Calculated properties

r²SCAN predicts that diffusion of the pair of substitutional Ti and a vacancy on Ni sites along the Σ5 (310)[001] symmetric tilt grain boundary in CsCl-type NiAl (remark: not checked against measurements; a path might leave an antisite behind; may depend on the cell's width; a lower path may exist) has a ΔEm ([1-30]) of 4.31 eV, a migration barrier along the easiest direction, referenced to bulk of -0.92 eV and a migration barrier in the easiest direction minus the bulk's, plus the segregation energy of -2.96 eV.
optB86b-vdW on r2SCAN geometries gives niobium hopping between interstitial positions in hexagonal Ta5N6 (P63/mcm, no. 193) (remark: not checked against measurements; may be a little too low, as the path may rely on the cell's periodic images) an activation energy for migration within the (001) plane of 4.23 eV, an upper limit on the migration energy for diffusion in all three dimensions of 6.56 eV and a dissolution energy of Nb at the rate-limiting saddle point (reference: bulk niobium) of 5.40 eV.
RPBE on r2SCAN geometries predicts that cadmium diffusion by exchange with a vacancy in hexagonal NbN (niobium(III) nitride) (P-6m2, no. 187) (substitutional on the Nb site, paired with V_Nb) (remark: not checked against measurements; activation energies built on it missed their lab check) has an activation energy for migration within the (001) plane of 2.99 eV, an upper limit on the migration energy for diffusion in all three dimensions of 3.40 eV and an energy of the highest solute–vacancy exchange transition state above the lowest-energy solute–vacancy pair of 1.26 eV.
optB86b-vdW on r2SCAN geometries gives lanthanum diffusion by exchange with a vacancy in trigonal Ni2Al3 (P-3m1, no. 164) (substitutional on the Ni site, paired with V_Ni) (remark: not checked against measurements; an upper bound; activation energies built on it missed their lab check) an activation energy for migration within the (001) plane of 2.96 eV and an upper limit on the migration energy for diffusion in all three dimensions of 3.46 eV.
RPBE predicts that diffusion of the O interstitial or interstitialcy along the Σ17 (410)[001] symmetric tilt grain boundary in rock-salt TiN (remark: not checked against measurements) has a ΔEm ([001]) of 1.07 eV, a ΔEm ([1-40]) of 4.16 eV, a migration barrier along the easiest direction, referenced to bulk of 0.19 eV and a migration barrier in the easiest direction minus the bulk's, plus the segregation energy of -5.43 eV.
r²SCAN predicts that Be migration by the vacancy mechanism in Mo (Im-3m) (on Mo's site, paired with a vacancy of Mo) (remark: not checked against measurements) has an Em (3D) of 1.28 eV, an energy of the highest solute–vacancy exchange transition state above the lowest-energy solute–vacancy pair of 0.51 eV and a solute–vacancy binding energy (positive = attractive) of -0.01 eV.
HSE gives silver hopping between interstitial positions in anatase titanium(IV) oxide (path: the lowest for long-range travel, charge +1) (remark: not checked against measurements) a migration energy ΔEm of 0.85 eV, a volume of migration, defined as +∂Em/∂p of 5.3 Å^3, a dE_m/dε for in-plane biaxial strain, (001) plane (ε > 0 in tension) of 35 meV/%, a (∂Em/∂ε)_min over orientations, uniaxial stress along [100], tension positive of -112 meV/% and a highest change in migration barrier per unit tensile strain over all orientations, uniaxial stress along [100] of 140 meV/%.
RPBE gives diffusion of the pair of substitutional Ta and a vacancy on Si sites along the (114)[1-10] symmetric tilt grain boundary in C11b WSi2 (remark: not checked against measurements) a ΔEm ([1-10]) of 2.57 eV, a ΔEm ([22-1]) of 4.45 eV and a migration barrier along the easiest direction, referenced to bulk of 1.25 eV.
PBEsol on r2SCAN geometries gives Hf migration by the vacancy mechanism in Ti2N (P42/mnm) (on Ti's site, paired with a vacancy of Ti) (remark: not checked against measurements; activation energies built on it missed their lab check) a migration barrier Em (∥ [001]) of 2.40 eV, an upper limit on the migration energy for diffusion in all three dimensions of 2.43 eV and an energy of the highest solute–vacancy exchange transition state above the lowest-energy solute–vacancy pair of 2.27 eV.
PBEsol on r2SCAN geometries gives palladium hopping between interstitial positions in hexagonal Ti2AlC (P63/mmc, no. 194) (remark: not checked against measurements) an activation energy for migration within the (001) plane of 0.47 eV, an upper limit on the migration energy for diffusion in all three dimensions of 7.39 eV and a dissolution energy of Pd at the rate-limiting saddle point (reference: bulk palladium) of 0.29 eV.
RPBE on r2SCAN geometries gives Mn migration by the vacancy mechanism in V2N (P-31m) (on V's site, paired with a vacancy of V) (remark: not checked against measurements; activation energies built on it missed their lab check) an activation energy for migration within the (001) plane of 2.28 eV, an upper limit on the migration energy for diffusion in all three dimensions of 2.56 eV and an energy of the highest solute–vacancy exchange transition state above the lowest-energy solute–vacancy pair of 1.82 eV.
HSE gives diffusion of the Al self-interstitial in bulk corundum Al2O3 (defect charge state +3) (remark: the same calculation in r2SCAN missed its lab check; no finite-size charge correction) an activation barrier for migration of 1.39 eV.
GGA-PBEsol predicts that diffusion of the pair of substitutional Ta and a vacancy on Si sites along the (112)[1-10] symmetric tilt grain boundary in C11b MoSi2 (remark: not checked against measurements) has a ΔEm ([1-10]) of 3.72 eV, a ΔEm ([11-1]) of 4.91 eV, a migration barrier along the easiest direction, referenced to bulk of 2.48 eV and a migration barrier in the easiest direction minus the bulk's, plus the segregation energy of -0.35 eV.
optB86b-vdW on r2SCAN geometries gives Ti migration by the vacancy mechanism in Hf (P63/mmc) (on Hf's site, paired with a vacancy of Hf) (remark: not checked against measurements) an Em (3D) of 0.99 eV, an energy of the highest solute–vacancy exchange transition state above the lowest-energy solute–vacancy pair of 0.99 eV and a solute–vacancy binding energy (positive = attractive) of 0.01 eV.
RPBE on r2SCAN geometries predicts that Na migration by the vacancy mechanism in TaB2 (P6/mmm) (on Ta's site, paired with a vacancy of Ta) (remark: not checked against measurements; a structure wasn't relaxed in its final electronic state; activation energies built on it missed their lab check) has an activation energy for migration within the (001) plane of 6.39 eV, an upper limit on the migration energy for diffusion in all three dimensions of 8.29 eV and an energy of the highest solute–vacancy exchange transition state above the lowest-energy solute–vacancy pair of 3.20 eV.
PBEsol on r2SCAN geometries gives zinc hopping between interstitial positions in hexagonal Ti (titanium) (P63/mmc, no. 194) (remark: not checked against measurements; activation energies built on it missed their lab check) an Em (3D) of 0.50 eV and an interstitial migration energy Em along a path that never takes a substitutional site of 0.11 eV.
RPBE gives diffusion of the pair of substitutional Mn and a vacancy on Ru sites along the Σ5 (310)[001] symmetric tilt grain boundary in CsCl-type RuAl (remark: not checked against measurements) a ΔEm ([001]) of 1.22 eV.
PBEsol on r2SCAN geometries gives iridium diffusion by exchange with a vacancy in cubic ScAl (Pm-3m, no. 221) (substitutional on the Sc site, paired with V_Sc) (remark: not checked against measurements; a lower resting form in this method isn't counted; activation energies built on it missed their lab check) an Em (3D) of 1.33 eV and an energy of the highest solute–vacancy exchange transition state above the lowest-energy solute–vacancy pair of 1.33 eV.
RPBE on r2SCAN geometries predicts that rhenium hopping between interstitial positions in hexagonal NbB2 (niobium diboride) (P6/mmm, no. 191) (remark: not checked against measurements) has an activation energy for migration within the (001) plane of 2.93 eV, an upper limit on the migration energy for diffusion in all three dimensions of 3.50 eV, a dissolution energy of Re at the rate-limiting saddle point (reference: bulk rhenium) of 11.29 eV, a relative energy of the true interstitial configuration, referenced to the most stable configuration with the atom on a host site of 2.85 eV and an interstitial migration energy Em along a path that never takes a substitutional site of 0.32 eV.
GGA-PBEsol predicts that diffusion of the pair of substitutional Mn and a vacancy on Si sites along the (131) twin boundary in C54 TiSi2 (a, b, c in order of increasing length) (remark: not checked against measurements) has a ΔEm ([10-1]) of 1.41 eV, a migration activation energy in-plane, at right angles to [10-1] of 1.92 eV, a migration barrier along the easiest direction, referenced to bulk of 0.67 eV and a migration barrier in the easiest direction minus the bulk's, plus the segregation energy of -1.19 eV.
r²SCAN gives lithium diffusion by exchange with a vacancy in cubic Ni3Si (trinickel silicide) (Pm-3m, no. 221) (substitutional on the Ni site, paired with V_Ni) (remark: not checked against measurements; an upper bound; activation energies built on it missed their lab check) an Em (3D) of 1.07 eV and an energy of the highest solute–vacancy exchange transition state above the lowest-energy solute–vacancy pair of 0.47 eV.
r²SCAN predicts that tantalum hopping between interstitial positions in cubic NiSi2 (nickel disilicide) (Fm-3m, no. 225) (remark: not checked against measurements; a lower path may be missing) has an Em (3D) of 5.37 eV and a dissolution energy of Ta at the rate-limiting saddle point (reference: bulk tantalum) of 6.06 eV.
r²SCAN predicts that diffusion of the interstitial O along the coincidence interface of C54 TiSi2(001) with N-terminated wurtzite AlN(000-1) (4 surface cells matched to 9, twisted by 0.1°, AlN under 2.5% and 1.9% strain, shortest axis taken as a and longest as c) (remark: this method missed its lab check; an idealized interface) has a ΔEm ([110]) of 1.55 eV, a migration activation energy in-plane, at right angles to [110] of 1.55 eV, a migration barrier along the easiest direction, referenced to bulk of 1.09 eV and a migration barrier in the easiest direction minus the bulk's, plus the segregation energy of -1.79 eV.
optB86b-vdW on r2SCAN geometries predicts that titanium hopping between interstitial positions in hexagonal V2AlC (vanadium aluminium carbide) (P63/mmc, no. 194) (remark: not checked against measurements) has an activation energy for migration within the (001) plane of 1.20 eV, an upper limit on the migration energy for diffusion in all three dimensions of 3.94 eV, a dissolution energy of Ti at the rate-limiting saddle point (reference: bulk titanium) of 4.67 eV, a relative energy of the true interstitial configuration, referenced to the most stable configuration with the atom on a host site of 0.71 eV and an interstitial migration energy Em along a path that never takes a substitutional site of 0.71 eV.
PBEsol on r2SCAN geometries predicts that Fe migration by the interstitial mechanism in TaN (P-62m) (remark: not checked against measurements; a lower path may be missing) has a migration barrier Em (∥ [001]) of 1.51 eV and an upper limit on the migration energy for diffusion in all three dimensions of 2.39 eV.
r²SCAN predicts that Zn migration by the vacancy mechanism in Zr (P63/mmc) (on Zr's site, paired with a vacancy of Zr) (remark: not checked against measurements) has an activation energy for migration within the (001) plane of 0.90 eV, an upper limit on the migration energy for diffusion in all three dimensions of 1.00 eV, an energy of the highest solute–vacancy exchange transition state above the lowest-energy solute–vacancy pair of 0.90 eV and a solute–vacancy binding energy (positive = attractive) of 0.04 eV.
r²SCAN predicts that silicon hopping between interstitial positions in zinc-blende boron monoarsenide (path: the lowest for long-range travel, charge 0) (remark: not checked against measurements) has a migration energy ΔEm of 1.91 eV.
PBEsol on r2SCAN geometries gives iridium diffusion by exchange with a vacancy in cubic CoSi2 (cobalt disilicide) (Fm-3m, no. 225) (substitutional on the Co site, paired with V_Co) (remark: not checked against measurements; an upper bound; activation energies built on it missed their lab check) an Em (3D) of 2.40 eV and an energy of the highest solute–vacancy exchange transition state above the lowest-energy solute–vacancy pair of 1.78 eV.
RPBE on r2SCAN geometries predicts that scandium diffusion by exchange with a vacancy in cubic ZrN (zirconium(III) nitride) (Fm-3m, no. 225) (substitutional on the Zr site, paired with V_Zr) (remark: not checked against measurements; activation energies built on it missed their lab check) has an Em (3D) of 4.13 eV and an energy of the highest solute–vacancy exchange transition state above the lowest-energy solute–vacancy pair of 3.48 eV.
RPBE on r2SCAN geometries predicts that beryllium diffusion by exchange with a vacancy in hexagonal MoP (molybdenum monophosphide) (P-6m2, no. 187) (substitutional on the P site, paired with V_P) (remark: not checked against measurements; activation energies built on it missed their lab check) has an activation energy for migration within the (001) plane of 1.93 eV, an upper limit on the migration energy for diffusion in all three dimensions of 4.39 eV and an energy of the highest solute–vacancy exchange transition state above the lowest-energy solute–vacancy pair of 0.92 eV.
r²SCAN gives vanadium hopping between interstitial positions in orthorhombic RhSi (rhodium monosilicide) (Pnma, no. 62) (lattice parameters b < a < c) (remark: not checked against measurements) a migration barrier Em (∥ [010]) of 0.68 eV, an activation energy for migration within the (100) plane of 0.84 eV, an Em (3D) of 1.13 eV and a dissolution energy of V at the rate-limiting saddle point (reference: bulk vanadium) of 3.65 eV.
optB86b-vdW on r2SCAN geometries predicts that gold diffusion by exchange with a vacancy in orthorhombic IrSi (iridium monosilicide) (Pnma, no. 62) (at an Ir lattice site with a paired Ir vacancy, cell axes ordered b < a < c) (remark: not checked against measurements; an upper bound; activation energies built on it missed their lab check) has a migration barrier Em (∥ [010]) of 2.86 eV, an upper limit of the migration energy within the (001) plane of 3.06 eV, an upper limit on the migration energy for diffusion in all three dimensions of 3.06 eV and an energy of the highest solute–vacancy exchange transition state above the lowest-energy solute–vacancy pair of 2.64 eV.